{"compound": "Cu occupying Si sites at the (211) twin boundary of C11b WSi2", "system": "solute at its minimum-energy site, area per solute 0.85 nm²", "method": "r2SCAN", "distance from the Cu solute to the nearest Si atom [Å]": 2.41, "distance from the Cu solute to the nearest W atom [Å]": 2.74, "net atomic charge of the Cu solute (Bader) [e]": -0.01, "Voronoi cell volume of the Cu solute [Å3]": 15.1}